* amorphous oxide of Ga and Zn in the atomic ratio 2:1, 24 Zn atoms, sample 8, generated by quenching, no defect introduced: HSE06 on r2SCAN geometries (remark: such values missed their lab check; a learned potential made the glass) mean abs(C_Q) of Zn-67 over all sites 25.5 MHz, average magnitude of C_Q(⁶⁷Zn) for the 3 Zn atoms bonded to 3 O 52.4 MHz, average magnitude of C_Q(⁶⁷Zn) for the 20 Zn atoms bonded to 4 O 21.2 MHz
* amorphous oxide of Ga and Zn in the atomic ratio 5:1, 12 Zn atoms, sample 6, generated by quenching, no defect introduced: r2SCAN meta-GGA (remark: such values missed their lab check; a learned potential made the glass) mean abs(C_Q) of Zn-67 over all sites 19.7 MHz, average magnitude of C_Q(⁶⁷Zn) for the 6 Zn atoms bonded to 4 O 17.2 MHz, average magnitude of C_Q(⁶⁷Zn) for the 4 Zn atoms bonded to 5 O 21.5 MHz